Within PET-OMAD-S+D3(BJ) (machine-learned potential), Ge3Sn3N8 (space group P-6) is found to have a G_H of 56.24 GPa, an E_Hill of 141.3 GPa, a c11 of 158.7 GPa, a c12 of 70.20 GPa, a c13 of 36.60 GPa and a c33 of 277.1 GPa.
Within LDA, HgScPd2 (space group Fm-3m, #225) (remark: without LO-TO splitting) is found to have a highest phonon wavenumber at q = 0 (without LO–TO splitting) of 201 cm⁻¹.
Within PBEsol, GeSiN2O (space group Cm) (+2% biaxial strain in the (001) plane) is found to have a volume of 13.3 Å³ per atom.
LiAlTe2 (space group R3m) was studied in PBE+D3(BJ), where its c13 equals 17.06 GPa, its c33 equals 51.38 GPa and its c44 equals 12.34 GPa.
Ni2Co2RuSi10 (space group I4mm, #107) (ε_biax = -0.75% in the (001) plane) was studied in PW91, where its DOS within ~0.4 eV of E_F equals 0.286 states/eV per atom.
Within PBE, TiHfCo4Ge4 (space group Cmmm, #65) (remark: without LO-TO splitting) is found to have a highest phonon wavenumber at q = 0 (without LO–TO splitting) of 348 cm⁻¹.
Within PBEsol, AlSb (space group F-43m) (+3% uniaxial strain along [001]) (remark: doubtful) is found to have an ε(0) of 13.6. Experiment gives unstrained AlSb (zincblende, F-43m) a static permittivity of 11.21 (300 K).
Al3Sc5N8 (space group P3m1, #156) was studied in PET-MAD-S 1.6 (machine-learned potential), where its G_H equals 54.95 GPa, its E_Hill equals 147.7 GPa, its c11 equals 244.8 GPa, its c12 equals 120.9 GPa, its c13 equals 136.8 GPa and its c33 equals 165.3 GPa.
Within PBE, a sheet of AsSbSeTe2 is found to have an electron affinity (EA) of 4.31 eV.
Within PBE+D3(BJ), InCu7O4 (space group C2/m) is found to have an effective mass of electrons of 0.17 m_0.
Ga3InAs2Sb2 (space group Pm, #6) (ε_biax = -3% in the (001) plane) was studied in PBE (remark: doubtful), where its DOS within ~0.2 eV of E_F equals 0.087 states/eV per atom.
ilmenite-type MnGeO3 (space group R-3) (at 20 GPa) was studied in r²SCAN, where its theoretical minimum direct band gap equals 2.367 eV.
trisodium phosphide (Na3P) (space group Fm-3m, #225) was studied in PBE (remark: without LO-TO splitting), where its highest phonon wavenumber at q = 0 (without LO–TO splitting) equals 195 cm⁻¹.
A 2D slab of CrWO6 (biaxial in-plane strain ε = +3%) was studied in PBE, where its mean NN distance equals 1.731 Å, its distance between the outermost atomic planes equals 5.977 Å, its shortest Cr–X distance (X in the first shell) equals 1.576 Å and its maximum first-shell Cr–neighbour separation r_max equals 1.594 Å.
AlRuBi2O6 (space group C2/m, #12) was studied in MACE-MPA-0 (machine-learned potential) (remark: without LO-TO splitting), where its highest phonon wavenumber at q = 0 (without LO–TO splitting) equals 625 cm⁻¹.
W4VGe3Si7 (space group Cm, #8) was studied in PET-OMat-S (machine-learned potential), where its minimum optical phonon frequency ω_min at the Γ point (imaginary modes negative) equals 96.10 cm⁻¹.
InScN2 (space group R-3m, #166) was studied in GW (G0W0 from PBEsol), where its theoretical minimum direct band gap equals 3.369 eV.
CoPtAgAl (space group F-43m) was studied in AM05 (remark: doubtful), where its DOS within ~0.2 eV of E_F equals 0.660 states/eV per atom and its maximum site-projected spin moment equals 0.278 Bohr magnetons.
Within PBE+D3(BJ), Sn4S7Se (space group P3m1, #156) (ε_biax = +2.4% in the (0001) plane) is found to have a volume of 23.4 Å³ per atom.
Within PET-OMat-S (machine-learned potential), ZnCdTe2 (space group R3m, #160) (ε_biax = -2% in the (0001) plane) is found to have a strain energy per atom of 6.283 meV atom⁻¹ and a mean in-plane normal stress in the tension-positive convention of -1.579 GPa.
Within PBEsol, NbVCN (space group P3m1, #156) (ε_biax = +1.5% in the (0001) plane) is found to have a theoretical band gap E_g of 0.00 eV.
ZnCu6 (space group R-3m, #166) was studied in PBEsol, where its volume equals 11.6 Å³ per atom.
SnScGeSbSe5 (space group P3m1, #156) (ε_biax = +2% in the (0001) plane, all other strains zero) was studied in r²SCAN0 (remark: doubtful: it includes the strain energy of another functional's geometry), where its strain energy per atom equals 20.60 meV atom⁻¹.
B2NP (space group R3m, #160) (ε_biax = +1% in the (0001) plane) was studied in SevenNet-0 (machine-learned potential), where its strain energy per atom equals 3.440 meV atom⁻¹ and its mean in-plane normal stress in the tension-positive convention equals 6.102 GPa.